First-principles data

| formula | case | theory | remark | fractional surface coverage by the molecules' van der Waals spheres | diameter of the widest gap between adsorbed molecules [angstrom] | average adsorbate height above the surface (to the top atom of each molecule) [angstrom] |
|---|---|---|---|---|---|---|
| a-HfO2 with a surface OH coverage of 6.7 per nm² | inhibitor layer of iodoethane (bound by EtI → C2H5* + I*), surface cell area 1.19 nm², 0.8 molecules nm⁻² | r2SCAN+rVV10 | one patch of a glass that a learned potential made | 0.26 | 7.4 | 1.5 |
| a-SiO2 with a surface OH coverage of 4.1 per nm² | inhibitor layer of FC6H4NH2 (bound by FC6H4NH2 + OH* → C6H5NF* + H2O), surface cell area 1.45 nm², 0.7 molecules nm⁻² | r2SCAN+rVV10 | one patch of a glass that a learned potential made; the slab has a lower form; this layer may not form | 0.26 | 8.7 | 1.2 |